Computed values

At the r2SCAN level, PdTi2 (No. 63) shows an electron occupation of the 3d subshell per titanium atom of 2.9, a DOS-weighted average of E − EF over occupied Ti 3d states of -1.42 eV, an electron occupation of the 4d subshell per palladium atom of 9.3 and a DOS-weighted average of E − EF over occupied Pd 4d states of -3.66 eV.
At the r2SCAN+U level, NiCu6Y2Ba4O15 (No. 8) shows an electron occupation of the 3d subshell per nickel atom of 8.1, a DOS-weighted average of E − EF over occupied Ni 3d states of -3.61 eV, an electron occupation of the 2p subshell per oxygen atom of 5.2 and a DOS-weighted average of E − EF over occupied O 2p states of -2.55 eV.
At the r2SCAN level, Hf4In5Ga2 (P2/m) shows an electron occupation of the 5d subshell per hafnium atom of 3.1, a DOS-weighted average of E − EF over occupied Hf 5d states of -2.37 eV, an electron occupation of the 5s subshell per indium atom of 1.0, a DOS-weighted average of E − EF over occupied In 5s states of -6.37 eV, an electron occupation of the 5p subshell per indium atom of 2.1 and a DOS-weighted average of E − EF over occupied In 5p states of -3.52 eV.
At the r2SCAN level, PdIrSr6Ba2 (No. 225) shows an electron occupation of the 5p subshell per barium atom of 6.0, a DOS-weighted average of E − EF over occupied Ba 5p states of -15.00 eV, an electron occupation of the 5d subshell per iridium atom of 8.9, a DOS-weighted average of E − EF over occupied Ir 5d states of -1.64 eV, an electron occupation of the 4d subshell per palladium atom of 9.8 and a DOS-weighted average of E − EF over occupied Pd 4d states of -2.63 eV.
According to r2SCAN, SnCu2CaS4 (No. 121) has an electron occupation of the 3d subshell per copper atom of 9.8, a DOS-weighted average of E − E_VBM over occupied Cu 3d states of -1.58 eV, an electron occupation of the 5s subshell per tin atom of 1.2, a DOS-weighted average of E − E_VBM over occupied Sn 5s states of -9.12 eV, an electron occupation of the 5p subshell per tin atom of 2.0 and an electron occupation of the 3p subshell per sulfur atom of 4.9.
At the r2SCAN level, NbCoRhIn (F-43m) shows an electron occupation of the 5s subshell per indium atom of 1.1, a DOS-weighted average of E − EF over occupied In 5s states of -7.01 eV, an electron occupation of the 5p subshell per indium atom of 2.5 and a DOS-weighted average of E − EF over occupied In 5p states of -3.46 eV.
According to r2SCAN, MnSn3 (Cmce) has an electron occupation of the 3d subshell per manganese atom of 5.7, a DOS-weighted average of E − EF over occupied Mn 3d states of -2.86 eV, an electron occupation of the 5s subshell per tin atom of 1.5, a DOS-weighted average of E − EF over occupied Sn 5s states of -7.19 eV, an electron occupation of the 5p subshell per tin atom of 2.6 and a DOS-weighted average of E − EF over occupied Sn 5p states of -3.12 eV.
At the r2SCAN level, Zn4AuIrLa2 (No. 38) shows an electron occupation of the 5d subshell per gold atom of 9.6, a DOS-weighted average of E − EF over occupied Au 5d states of -5.33 eV, an electron occupation of the 3d subshell per zinc atom of 10 and a DOS-weighted average of E − EF over occupied Zn 3d states of -7.31 eV.
According to r2SCAN+rVV10, SnIn2BaBr6 (No. 146) has an electron occupation of the 5p subshell per barium atom of 6.0, a DOS-weighted average of E − E_VBM over occupied Ba 5p states of -12.40 eV, an electron occupation of the 5s subshell per indium atom of 1.9, a DOS-weighted average of E − E_VBM over occupied In 5s states of -2.35 eV, an electron occupation of the 5p subshell per indium atom of 1.0 and an electron occupation of the 5s subshell per tin atom of 1.9.
According to r2SCAN, Rh6CeSi4 (No. 187) has an electron occupation of the 3p subshell per silicon atom of 2.6 and a DOS-weighted average of E − EF over occupied Si 3p states of -4.40 eV.
At the r2SCAN level, Al2Ga2YCa (No. 164) shows an electron occupation of the 4d subshell per yttrium atom of 2.0, a DOS-weighted average of E − EF over occupied Y 4d states of -2.07 eV, an electron occupation of the 4s subshell per gallium atom of 1.0, a DOS-weighted average of E − EF over occupied Ga 4s states of -6.97 eV, an electron occupation of the 4p subshell per gallium atom of 2.7 and a DOS-weighted average of E − EF over occupied Ga 4p states of -2.36 eV.
According to r2SCAN+rVV10, C10H2F4O2S (P-1) has an electron occupation of the 3p subshell per sulfur atom of 3.7, a DOS-weighted average of E − E_VBM over occupied S 3p states of -3.78 eV, an electron occupation of the 2p subshell per fluorine atom of 5.1 and a DOS-weighted average of E − E_VBM over occupied F 2p states of -6.86 eV.
At the r2SCAN+rVV10 level, BeNa4Br6 (No. 9) shows an electron occupation of the 4p subshell per bromine atom of 5.6 and a DOS-weighted average of E − E_VBM over occupied Br 4p states of -1.02 eV.
At the r2SCAN level, Y3Mg2In4 (C2/m) shows an electron occupation of the 4d subshell per yttrium atom of 2.2, a DOS-weighted average of E − EF over occupied Y 4d states of -1.65 eV, an electron occupation of the 5s subshell per indium atom of 1.2, a DOS-weighted average of E − EF over occupied In 5s states of -5.95 eV, an electron occupation of the 5p subshell per indium atom of 2.6 and a DOS-weighted average of E − EF over occupied In 5p states of -2.27 eV.
According to r2SCAN, In2ZnMgF6 (No. 225) has an electron occupation of the 3d subshell per zinc atom of 10, a DOS-weighted average of E − E_VBM over occupied Zn 3d states of -5.39 eV, an electron occupation of the 5s subshell per indium atom of 1.8, a DOS-weighted average of E − E_VBM over occupied In 5s states of -1.46 eV, an electron occupation of the 5p subshell per indium atom of 0.5 and a DOS-weighted average of E − E_VBM over occupied In 5p states of -4.79 eV.
According to r2SCAN, GaZn5Sc2 (No. 63) has an electron occupation of the 3d subshell per scandium atom of 2.1, a DOS-weighted average of E − EF over occupied Sc 3d states of -1.55 eV, an electron occupation of the 3d subshell per zinc atom of 10, a DOS-weighted average of E − EF over occupied Zn 3d states of -7.49 eV, an electron occupation of the 4s subshell per gallium atom of 1.4 and a DOS-weighted average of E − EF over occupied Ga 4s states of -6.59 eV.
According to r2SCAN, LaIrPdSi2 (I-4m2) has an electron occupation of the 4d subshell per palladium atom of 9.2, a DOS-weighted average of E − EF over occupied Pd 4d states of -4.22 eV, an electron occupation of the 3p subshell per silicon atom of 2.8 and a DOS-weighted average of E − EF over occupied Si 3p states of -3.88 eV.
According to r2SCAN, AgCuPt (No. 156) has an electron occupation of the 5d subshell per platinum atom of 9.1, a DOS-weighted average of E − EF over occupied Pt 5d states of -3.23 eV, an electron occupation of the 3d subshell per copper atom of 9.8, a DOS-weighted average of E − EF over occupied Cu 3d states of -2.42 eV, an electron occupation of the 4d subshell per silver atom of 9.8 and a DOS-weighted average of E − EF over occupied Ag 4d states of -4.93 eV.
According to r2SCAN, AuTiHf (No. 129) has an electron occupation of the 5d subshell per hafnium atom of 3.1, a DOS-weighted average of E − EF over occupied Hf 5d states of -2.20 eV, an electron occupation of the 3d subshell per titanium atom of 2.9, a DOS-weighted average of E − EF over occupied Ti 3d states of -1.11 eV, an electron occupation of the 5d subshell per gold atom of 9.5 and a DOS-weighted average of E − EF over occupied Au 5d states of -5.40 eV.
According to r2SCAN, PdZrMg2 (No. 216) has an electron occupation of the 4d subshell per zirconium atom of 3.7, a DOS-weighted average of E − EF over occupied Zr 4d states of -1.41 eV, an electron occupation of the 4d subshell per palladium atom of 9.3 and a DOS-weighted average of E − EF over occupied Pd 4d states of -3.22 eV.
According to r2SCAN+rVV10, Cs8I4Br3 (No. 12) has an electron occupation of the 5p subshell per cesium atom of 6.0, a DOS-weighted average of E − E_VBM over occupied Cs 5p states of -10.56 eV, an electron occupation of the 5p subshell per iodine atom of 5.8, a DOS-weighted average of E − E_VBM over occupied I 5p states of -4.11 eV, an electron occupation of the 4p subshell per bromine atom of 5.8 and a DOS-weighted average of E − E_VBM over occupied Br 4p states of -4.38 eV.
According to r2SCAN, Ag5PO4Se (No. 129) has an electron occupation of the 4d subshell per silver atom of 9.8, a DOS-weighted average of E − E_VBM over occupied Ag 4d states of -3.19 eV, an electron occupation of the 3p subshell per phosphorus atom of 1.1, a DOS-weighted average of E − E_VBM over occupied P 3p states of -6.48 eV, an electron occupation of the 2p subshell per oxygen atom of 5.1 and a DOS-weighted average of E − E_VBM over occupied O 2p states of -4.25 eV.
According to r2SCAN+rVV10, La3RuTe (Pnma) has an electron occupation of the 5s subshell per tellurium atom of 1.6, a DOS-weighted average of E − EF over occupied Te 5s states of -12.24 eV, an electron occupation of the 5p subshell per tellurium atom of 4.4 and a DOS-weighted average of E − EF over occupied Te 5p states of -4.08 eV.
According to r2SCAN, Zn3(HPO4)(SeO3)2·H2O (P-1) has an electron occupation of the 3d subshell per zinc atom of 9.9, a DOS-weighted average of E − E_VBM over occupied Zn 3d states of -4.08 eV, an electron occupation of the 1s subshell per hydrogen atom of 0.4, a DOS-weighted average of E − E_VBM over occupied H 1s states of -7.33 eV, an electron occupation of the 3p subshell per phosphorus atom of 1.1 and a DOS-weighted average of E − E_VBM over occupied P 3p states of -5.52 eV.
At the r2SCAN+U level, NaLaFeWO6 (P21) shows an electron occupation of the 5d subshell per tungsten atom of 3.0, a DOS-weighted average of E − E_VBM over occupied W 5d states of -5.99 eV, an electron occupation of the 2p subshell per oxygen atom of 4.9 and a DOS-weighted average of E − E_VBM over occupied O 2p states of -4.06 eV.
At the r2SCAN level, Ca2Ir2ZnGa3 (Cm) shows an electron occupation of the 4p subshell per gallium atom of 2.4 and a DOS-weighted average of E − EF over occupied Ga 4p states of -3.05 eV.
According to r2SCAN, AlPt3La2Si4 (No. 115) has an electron occupation of the 5d subshell per lanthanum atom of 2.3, a DOS-weighted average of E − EF over occupied La 5d states of -2.94 eV, an electron occupation of the 4f subshell per lanthanum atom of 0.2, a DOS-weighted average of E − EF over occupied La 4f states of -2.11 eV, an electron occupation of the 5d subshell per platinum atom of 8.9 and a DOS-weighted average of E − EF over occupied Pt 5d states of -4.33 eV.
At the r2SCAN level, LaV2Ge2 (I4/mmm) shows an electron occupation of the 5d subshell per lanthanum atom of 2.2, a DOS-weighted average of E − EF over occupied La 5d states of -2.51 eV, an electron occupation of the 4f subshell per lanthanum atom of 0.2, a DOS-weighted average of E − EF over occupied La 4f states of -1.71 eV, an electron occupation of the 3d subshell per vanadium atom of 3.9 and a DOS-weighted average of E − EF over occupied V 3d states of -1.41 eV.
At the r2SCAN+rVV10 level, PbAgOBr (No. 129) shows an electron occupation of the 2p subshell per oxygen atom of 4.9, a DOS-weighted average of E − E_VBM over occupied O 2p states of -2.29 eV, an electron occupation of the 4p subshell per bromine atom of 5.5 and a DOS-weighted average of E − E_VBM over occupied Br 4p states of -3.88 eV.
At the r2SCAN+rVV10 level, C2H10Cl2N2 (No. 14) shows an electron occupation of the 3p subshell per chlorine atom of 5.7 and a DOS-weighted average of E − E_VBM over occupied Cl 3p states of -0.73 eV.
At the r2SCAN+rVV10 level, SbCl2F5 (No. 2) shows an electron occupation of the 5s subshell per antimony atom of 0.6, a DOS-weighted average of E − E_VBM over occupied Sb 5s states of -10.20 eV, an electron occupation of the 5p subshell per antimony atom of 0.8, a DOS-weighted average of E − E_VBM over occupied Sb 5p states of -6.89 eV, an electron occupation of the 3p subshell per chlorine atom of 4.8 and a DOS-weighted average of E − E_VBM over occupied Cl 3p states of -1.97 eV.
According to r2SCAN, La2Cu3AuAs4 (P-4m2) has an electron occupation of the 5d subshell per lanthanum atom of 2.1, an electron occupation of the 4f subshell per lanthanum atom of 0.2, a DOS-weighted average of E − EF over occupied La 4f states of -2.00 eV, an electron occupation of the 3d subshell per copper atom of 9.7, a DOS-weighted average of E − EF over occupied Cu 3d states of -3.67 eV and an electron occupation of the 5d subshell per gold atom of 9.5.